Formula & Symmetry & Theory & Result & lab value \\
\hline
C$_2$N$_2$S & Cmcm, orthorhombic & r2SCAN+D4 & theoretical lowest direct bandgap 4.10 eV & - \\
monoclinic Mn3YO6 & C2/m, #12 & r2SCAN+U+rVV10 & V/N 12.5 Å^3/atom & - \\
corundum-type In2O3 & R-3c & hybrid DFT (HSE06) & ΔH$_f$ -1.61 eV atom⁻¹ & formation enthalpy -925.92 kJ/mol, or -1.9193 eV/atom (α, 298 K) \\
Ti$_2$IBr$_3$ & Pmn2$_1$, orthorhombic & hybrid DFT (HSE06) & theoretical VBM–CBM gap 2.38 eV & - \\
NiMn$_2$Se$_3$ & P6$_3$/mcm, hexagonal & r2SCAN linear response & linear-response Curie–Weiss temperature Θ$_{CW}$ -781 K & - \\
NaYOsH$_6$ & F$\bar{4}$3m, cubic & DFT (r2SCAN) & V/N 9.6 Å^3/atom & - \\
TaNi4Ir4Si & P-4m2 & DFT (r2SCAN) & ΔH$_f$ -0.41 eV atom⁻¹ & - \\
YNi$_2$B$_3$ & I4/mmm, tetragonal & DFT (r2SCAN) & V/N 11.2 Å^3/atom & - \\